crystal & symmetry & theory & formation enthalpy [eV/atom] \\
\hline
Ca2Zn4SnGe3 & P-4m2 & r²SCAN & -0.35 \\
Yb4AmO(BO3)3 & Cm & r²SCAN & -3.10 \\
CsTl2PuI6 & R3 & r2SCAN+U & -1.25 \\
Cr3O(PO4)3 & P21/m & r2SCAN+U & -2.27 \\
BaMnPoO6 & P312 & r²SCAN & -1.79 \\
Pb3Se2Cl2 & C2/m & r2SCAN+rVV10 & -0.94 \\
Sr8Bi5S & I-4 & r2SCAN+rVV10 & -1.27 \\
ErVB4 & Pbam & r²SCAN & -0.81 \\